Simulation summary

With r²SCAN+rVV10, we obtain for Cs3NbCl7 (P4/mbm, tetragonal) an effective mass of conduction electrons within the a–b plane of 6.5 m_0 and an electron effective mass along [001] of 1.4 m_0.

With r2SCAN meta-GGA, we obtain for SrCdOSe (P6_3mc, hexagonal) an effective mass of conduction electrons within the a–b plane of 0.21 m_0 and an electron effective mass along [001] of 0.27 m_0.

Calculations on C16H8O3 (P-1, triclinic) with r²SCAN+rVV10 yield an electron effective mass me* at 4° to [1−10] of 1.6 m_0, an electron effective mass me* at 12° to [11−1] of 17 m_0 and an electron effective mass me* at 14° to [111] of 41 m_0.

Calculations on BaZnOTe (Cmcm, orthorhombic) with r²SCAN+rVV10 yield an electron effective mass along [100] of 0.19 m_0, an electron effective mass along [001] of 0.63 m_0 and an electron effective mass along [010] of 0.67 m_0.